| formula | symmetry | functional | result |
|---|---|---|---|
| Ir4 La1 Lu1 P4 | P4mm | r2SCAN | density 12.23 g/cm³; cohesive energy 6.10 eV/atom; states at Fermi level 0.35 per eV per atom |
| NaFeW2O8 | P2/c | r2SCAN+U | energy of formation -2.15 eV/atom |